Simulation summary

We ran r2SCAN+U on YWO4 (space group C2) and found that its Y RMS displacement per axis at 0 K is 0.035 Å, its W RMS displacement per axis at 0 K is 0.027 Å and its O RMS displacement per axis at 0 K is 0.054 Å.
When ZnMnSnO4 (space group No. 91) is calculated with r2SCAN+U, the Zn RMS displacement per axis at 0 K is 0.043 Å, the Mn RMS displacement per axis at 0 K is 0.043 Å, the Sn RMS displacement per axis at 0 K is 0.031 Å and the O RMS displacement per axis at 0 K is 0.054 Å.
When ordered Ba0.2Ca0.8Te (space group No. 12) is calculated with r2SCAN+rVV10, the Ba RMS displacement per axis at 0 K is 0.040 Å, the Ca RMS displacement per axis at 0 K is 0.056 Å and the Te RMS displacement per axis at 0 K is 0.041 Å.
When PbTaF7 (space group No. 11) is calculated with r²SCAN, the Pb RMS displacement per axis at 0 K is 0.038 Å, the Ta RMS displacement per axis at 0 K is 0.031 Å and the F RMS displacement per axis at 0 K is 0.068 Å.
When CaFe2Si4O12 (space group No. 5) is calculated with r2SCAN+U, the Ca RMS displacement per axis at 0 K is 0.048 Å, the Fe RMS displacement per axis at 0 K is 0.039 Å, the Si RMS displacement per axis at 0 K is 0.040 Å and the O RMS displacement per axis at 0 K is 0.055 Å.
When Mn3Cr3O8 (space group No. 12) is calculated with r2SCAN+U, the Mn RMS displacement per axis at 0 K is 0.040 Å, the Cr RMS displacement per axis at 0 K is 0.036 Å and the O RMS displacement per axis at 0 K is 0.052 Å.
When CsYHgSe3 (space group Cmcm) is calculated with r2SCAN+rVV10, the Cs RMS displacement per axis at 0 K is 0.050 Å, the Y RMS displacement per axis at 0 K is 0.043 Å, the Hg RMS displacement per axis at 0 K is 0.042 Å and the Se RMS displacement per axis at 0 K is 0.045 Å.
We ran r2SCAN+rVV10 on TbH2Br (space group No. 166) and found that its Tb RMS displacement per axis at 0 K is 0.032 Å, its H RMS displacement per axis at 0 K is 0.135 Å and its Br RMS displacement per axis at 0 K is 0.044 Å.
We ran r²SCAN on L21 ScNi2Sn and found that its Sc RMS displacement per axis at 0 K is 0.043 Å, its Ni RMS displacement per axis at 0 K is 0.051 Å and its Sn RMS displacement per axis at 0 K is 0.035 Å.
We ran r2SCAN+rVV10 on ZrSnS3 (space group No. 62) and found that its Zr RMS displacement per axis at 0 K is 0.041 Å, its Sn RMS displacement per axis at 0 K is 0.047 Å and its S RMS displacement per axis at 0 K is 0.052 Å.
When PdSeO4 (space group No. 15) is calculated with r²SCAN, the Pd RMS displacement per axis at 0 K is 0.038 Å, the Se RMS displacement per axis at 0 K is 0.038 Å and the O RMS displacement per axis at 0 K is 0.064 Å.
We ran r²SCAN on Ni2Si (space group No. 62) and found that its Ni RMS displacement per axis at 0 K is 0.041 Å and its Si RMS displacement per axis at 0 K is 0.048 Å.
We ran r²SCAN on ZnTa2O6 (space group Pbcn) and found that its Zn RMS displacement per axis at 0 K is 0.043 Å, its Ta RMS displacement per axis at 0 K is 0.028 Å and its O RMS displacement per axis at 0 K is 0.054 Å.
When Na4Al3Ge3O12Br (space group No. 218) is calculated with r²SCAN, the Na RMS displacement per axis at 0 K is 0.069 Å, the Al RMS displacement per axis at 0 K is 0.045 Å, the Ge RMS displacement per axis at 0 K is 0.037 Å, the O RMS displacement per axis at 0 K is 0.061 Å and the Br RMS displacement per axis at 0 K is 0.058 Å.
We ran r2SCAN+rVV10 on CsSH (space group No. 87) and found that its Cs RMS displacement per axis at 0 K is 0.050 Å, its H RMS displacement per axis at 0 K is 0.163 Å and its S RMS displacement per axis at 0 K is 0.069 Å.
We ran r²SCAN on BaSrSi (space group Pnma) and found that its Ba RMS displacement per axis at 0 K is 0.047 Å, its Sr RMS displacement per axis at 0 K is 0.048 Å and its Si RMS displacement per axis at 0 K is 0.062 Å.
When E-phase TiNiSi is calculated with r²SCAN, the Ti RMS displacement per axis at 0 K is 0.040 Å, the Ni RMS displacement per axis at 0 K is 0.039 Å and the Si RMS displacement per axis at 0 K is 0.044 Å.
We ran r²SCAN on Y2OS2 (space group No. 14) and found that its Y RMS displacement per axis at 0 K is 0.038 Å, its O RMS displacement per axis at 0 K is 0.054 Å and its S RMS displacement per axis at 0 K is 0.051 Å.
We ran r²SCAN on AgTiTeO6 (space group C2/c) and found that its Ag RMS displacement per axis at 0 K is 0.038 Å, its Ti RMS displacement per axis at 0 K is 0.042 Å, its Te RMS displacement per axis at 0 K is 0.031 Å and its O RMS displacement per axis at 0 K is 0.056 Å.
We ran r²SCAN on VNiSi (space group Pnma) and found that its V RMS displacement per axis at 0 K is 0.040 Å, its Ni RMS displacement per axis at 0 K is 0.038 Å and its Si RMS displacement per axis at 0 K is 0.044 Å.
When Cu2IrO5 (space group C2/c) is calculated with r²SCAN, the Cu RMS displacement per axis at 0 K is 0.039 Å, the Ir RMS displacement per axis at 0 K is 0.026 Å and the O RMS displacement per axis at 0 K is 0.054 Å.
We ran r2SCAN+U on MnTa2O6 (space group No. 136) and found that its Mn RMS displacement per axis at 0 K is 0.043 Å, its Ta RMS displacement per axis at 0 K is 0.029 Å and its O RMS displacement per axis at 0 K is 0.055 Å.
When Mg2ZnSeS2 (space group No. 36) is calculated with r²SCAN, the Mg RMS displacement per axis at 0 K is 0.060 Å, the Zn RMS displacement per axis at 0 K is 0.049 Å, the Se RMS displacement per axis at 0 K is 0.044 Å and the S RMS displacement per axis at 0 K is 0.053 Å.
When Ti4GaC2 (space group Cmcm) is calculated with r²SCAN, the Ti RMS displacement per axis at 0 K is 0.039 Å, the Ga RMS displacement per axis at 0 K is 0.039 Å and the C RMS displacement per axis at 0 K is 0.052 Å.